DFT results

With r²SCAN with HSE06 band edges, we obtain for interstitial Nb in LuNbO4 (space group P2/c) an emission bandwidth at 300 K for hole capture by a center of charge +3 of 0.56 eV.
Calculations on the Nb_Ga defect in Ba2GaNbO6 (space group Fm-3m) with r²SCAN with HSE06 band edges (remark: further charges may be stable) yield an emission bandwidth at 300 K for hole capture by a center of charge +1 of 0.62 eV.
With r²SCAN with HSE06 band edges, we obtain for the Ni_i defect in anatase (titanium(IV) oxide) a PL band width W(300 K) for electron capture by the +3 state of 0.55 eV.
Calculations on the W_Ta defect in monoclinic rubidium tantalate (atomic position 4i: 0.26, 0, 0.7) with r²SCAN with HSE06 band edges yield an emission bandwidth at 300 K for hole capture by a center of charge 0 of 0.71 eV.
Calculations on V on Ga's site in GaAlF6 (space group R-3) with r²SCAN with HSE06 band edges yield a PL band width W(300 K) for electron capture by the +1 state of 0.86 eV.
With r²SCAN with HSE06 band edges, we obtain for the Cr_i defect in RbBiCr4O14 (space group P21/c) (remark: further charges may be stable) a PL band width W(300 K) for electron capture by the +4 state of 0.49 eV.
With r²SCAN with HSE06 band edges, we obtain for interstitial O in two-layer pseudowollastonite (CaSiO3) (space group C2/c) a PL band width W(300 K) for electron capture by the +1 state of 0.87 eV.
With r²SCAN with HSE06 band edges, we obtain for the W_Nb defect in KNaLaNbO5 (space group P4/nmm) an emission bandwidth at 300 K for hole capture by a center of charge 0 of 0.72 eV.
With r²SCAN with HSE06 band edges, we obtain for the W_Nb defect in Ba2LaNbO6 (space group C2/m) (remark: further charges may be stable) an emission bandwidth at 300 K for hole capture by a center of charge 0 of 0.67 eV.
With r²SCAN with HSE06 band edges, we obtain for the Co_Ca defect in B1 calcia a PL band width W(300 K) for electron capture by the +1 state of 0.71 eV.
Calculations on substitutional vanadium on the Sr site in BaSr3F8 (space group Pm-3m) with r²SCAN with HSE06 band edges yield an emission bandwidth at 300 K for hole capture by a center of charge 0 of 0.86 eV.
With r²SCAN with HSE06 band edges, we obtain for substitutional vanadium on the Zr site in Zr3O3N2 (space group Cm) (at (0.67, 0, 0.19), Wyckoff 2a) (remark: further charges may be stable) an emission bandwidth at 300 K for hole capture by a center of charge 0 of 0.58 eV.